Q: What does r2SCAN meta-GGA give for the Vac(Sn)-Hᵢ associate in α-tin monoxide (space group P4/nmm) (charge -1, C1 but nearly Cs symmetry, local vibrational mode: the 3rd highest of 3, a bend or wag of H across its bond to O)?
A: The H→D isotope shift of the defect's harmonic vibrational frequency is -173.7 cm^-1, the harmonic isotopic frequency ratio ω_H/ωD (D substituted for the H atom of the defect) is 1.313 and the change in harmonic vibrational frequency on ¹⁸O labelling of one ¹⁶O lying 0.97 Å from the H of the defect is -2.6 cm^-1.

Task: estimate the r2SCAN meta-GGA result for the C(As)-Vac(As) associate in zinc-blende gallium arsenide (space group F4̄3m) (charge +2, Cs symmetry, local vibrational mode: the 2nd highest of 3).
Answer: harmonic isotope shift ν(¹³C) − ν(¹²C) for substitution of the defect C atom -21.1 cm^-1

Q: What does r2SCAN meta-GGA give for B on Al's site next to B on Al's site in wurtzite AlN (space group P63mc) (charge +1, C1 symmetry, local vibrational mode: the 2nd highest of 2)?
A: The harmonic frequency shift Δω of the defect with a ¹⁰B–¹⁰B pair relative to ¹¹B–¹¹B is 28.6 cm^-1.

Q: What does r2SCAN meta-GGA give for the Mg(Si)-Fᵢ associate in 4H-silicon carbide (4H polytype, charge -1, C1 but nearly Cs symmetry, local vibrational mode: the 6th highest of 6 found about its light atoms, in a phonon gap) (remark: its lab check passed, but had no case like this; the structure changed as it relaxed; further local modes may be missing)?
A: The ²⁴Mg → ²⁶Mg isotope shift of the harmonic frequency (defect Mg atom substituted) is -6.3 cm^-1 and the harmonic wavenumber shift on replacing ¹²C with ¹³C at a neighboring site 1.43 Å from the defect F atom is -6.1 cm^-1.

Task: estimate the r2SCAN meta-GGA result for Y on Hf's site next to interstitial H in HfO2 (space group Pca21) (charge +1, C1 symmetry, local vibrational mode: the highest of 2, mainly a stretch of O-H).
Answer: H→D isotope shift of the defect's harmonic vibrational frequency -984.8 cm^-1, harmonic isotopic frequency ratio ω_H/ωD (D substituted for the H atom of the defect) 1.376 and change in harmonic vibrational frequency on ¹⁸O labelling of one ¹⁶O lying 0.97 Å from the H of the defect -11.1 cm^-1

Task: estimate the r2SCAN meta-GGA result for the B(Mg)-Ga(Mg) associate in rock-salt magnesium oxide (charge 0, Cs symmetry, local vibrational mode: the 2nd highest of 3) (remark: its lab check passed, but had no case like this).
Answer: isotopic shift Δν in the harmonic approximation (¹⁰B relative to ¹¹B at the B atom of the defect) 29.4 cm^-1

Q: What does r2SCAN meta-GGA give for the C(P)-O(P) associate in zinc-blende indium phosphide (space group F4̄3m) (charge 0, Cs symmetry, local vibrational mode: the 2nd highest of 6) (remark: the structure may be metastable in r2SCAN)?
A: The harmonic isotope shift ν(¹³C) − ν(¹²C) for substitution of the defect C atom is -19.8 cm^-1.

Q: What does r2SCAN meta-GGA give for Si on La's site next to a vacancy of O in hexagonal La2O3 (space group P-3m1) (charge +2, at a 6-fold site of O, C1 but nearly Cs symmetry, local vibrational mode: the 4th highest of 4) (remark: its lab check passed, but had no case like this)?
A: The harmonic vibrational frequency shift on substituting ³⁰Si for the defect's ²⁸Si is -9.2 cm^-1.

Task: estimate the r2SCAN meta-GGA result for a vacancy of As next to interstitial H in cubic BAs (space group F-43m) (charge +1, C3v symmetry, local vibrational mode: the 3rd highest of 3 found about its light atoms, mostly of atoms other than the defect's H, in a phonon gap) (remark: its lab check passed, but had no case like this).
Answer: H→D isotope shift of the defect's harmonic vibrational frequency -16.6 cm^-1, harmonic isotopic frequency ratio ω_H/ωD (D substituted for the H atom of the defect) 1.035 and vibrational isotope shift Δν in the harmonic approximation with one B lying 1.20 Å from the defect's H changed from ¹¹B to ¹⁰B 18.8 cm^-1

Q: What does r2SCAN meta-GGA give for Ga on Al's site next to N on O's site in α-Al2O3 (space group R-3c) (charge +4, C1 symmetry, local vibrational mode: the highest of 2) (remark: its lab check passed, but had no case like this)?
A: The harmonic wavenumber shift Δν for ¹⁵N-for-¹⁴N substitution at the defect's nitrogen atom is -20.2 cm^-1 and the change in harmonic vibrational frequency on ¹⁸O labelling of one ¹⁶O lying 1.37 Å from the N of the defect is -15.8 cm^-1.

Task: estimate the r2SCAN meta-GGA result for the Be(Ga)-S(N) associate in wurtzite gallium nitride (charge 0, Cs symmetry, local vibrational mode: the 3rd highest of 5, mostly of atoms other than the defect's Be, in a phonon gap) (remark: its lab check passed, but had no case like this).
Answer: Δω_harm (³²S → ³⁴S, one S at 2.14 Å from the defect Be atom) -8.8 cm^-1

Q: What does r2SCAN meta-GGA give for Si on Zr's site next to interstitial O in monoclinic ZrO2 (space group P21/c) (charge -2, at a 3-fold site of O, C1 symmetry, local vibrational mode: the 3rd highest of 3) (remark: its lab check passed, but had no case like this; may lie within the host's longitudinal optical band)?
A: The harmonic vibrational frequency shift on substituting ³⁰Si for the defect's ²⁸Si is -6.9 cm^-1.

Task: estimate the r2SCAN meta-GGA result for the B(Si)-Oᵢ associate in zinc-blende Si₀.₅Ge₀.₅ (an ordered alloy, charge -1, C1 but nearly Cs symmetry, local vibrational mode: the 4th highest of 6) (remark: the structure may be metastable in r2SCAN).
Answer: isotopic shift Δν in the harmonic approximation (¹⁰B relative to ¹¹B at the B atom of the defect) 24.3 cm^-1

Task: estimate the r2SCAN meta-GGA result for In on Ga's site next to Si on Ga's site in β-Ga2O3 (space group C2/m) (charge +1, at a 6-fold site of Ga and a 4-fold site of Ga, C1 symmetry, local vibrational mode: the 4th highest of 4, mostly of atoms other than the defect's Si) (remark: its lab check passed, but had no case like this; may lie within the host's longitudinal optical band).
Answer: harmonic vibrational frequency shift on substituting ³⁰Si for the defect's ²⁸Si -1.7 cm^-1

Task: estimate the r2SCAN meta-GGA result for the Si(Hf)-Y(Hf) associate in hafnon (hafnium silicate) (charge -1, Cs symmetry, local vibrational mode: the only one, mostly of atoms other than the defect's Si, in a phonon gap) (remark: its lab check passed, but had no case like this).
Answer: harmonic vibrational frequency shift on substituting ³⁰Si for the defect's ²⁸Si -1.6 cm^-1 and change in harmonic vibrational frequency on ¹⁸O labelling of one ¹⁶O lying 1.73 Å from the Si of the defect -23.5 cm^-1

Task: estimate the r2SCAN meta-GGA result for Si on Y's site next to interstitial H in cubic Y2O3 (space group Ia-3) (charge +2, C1 symmetry, local vibrational mode: the 4th highest of 7, mainly a stretch of O-Si) (remark: its lab check passed, but had no case like this).
Answer: harmonic vibrational frequency shift on substituting ³⁰Si for the defect's ²⁸Si -11.0 cm^-1 and change in harmonic vibrational frequency on ¹⁸O labelling of one ¹⁶O lying 1.68 Å from the Si of the defect -11.5 cm^-1

Q: What does r2SCAN meta-GGA give for the W(In)-Oᵢ associate in bixbyite indium(III) oxide (charge +1, C1 symmetry, local vibrational mode: the 3rd highest of 5, mostly of atoms other than the defect's O) (remark: its lab check passed, but had no case like this)?
A: The harmonic wavenumber shift Δν on substituting ¹⁸O for ¹⁶O at the defect's oxygen site is -1.8 cm^-1.

Task: estimate the r2SCAN meta-GGA result for the N(O)-Hᵢ associate in rutile germania (space group P4₂/mnm) (charge 0, Cs symmetry, local vibrational mode: the 3rd highest of 3, a bend or wag of H across its bond to N).
Answer: harmonic wavenumber shift Δν for ¹⁵N-for-¹⁴N substitution at the defect's nitrogen atom -3.2 cm^-1

Q: What does r2SCAN meta-GGA give for the N(O)-Na(Zn) associate in wurtzite zinc oxide (charge +4, C1 symmetry, local vibrational mode: the highest of 5 found about its light atoms, mainly a stretch of O-N) (remark: its lab check passed, but had no case like this; further local modes may be missing)?
A: The harmonic wavenumber shift Δν for ¹⁵N-for-¹⁴N substitution at the defect's nitrogen atom is -25.3 cm^-1 and the change in harmonic vibrational frequency on ¹⁸O labelling of one ¹⁶O lying 1.25 Å from the N of the defect is -29.9 cm^-1.

Q: What does r2SCAN meta-GGA give for the F(S)-N(S) associate in molybdenite (molybdenum disulphide) (space group P6₃/mmc) (2H polytype, at the measured lattice, charge -1, Cs symmetry, local vibrational mode: the 4th highest of 5, in a phonon gap) (remark: its lab check passed, but had no case like this)?
A: The harmonic wavenumber shift Δν for ¹⁵N-for-¹⁴N substitution at the defect's nitrogen atom is -0.3 cm^-1.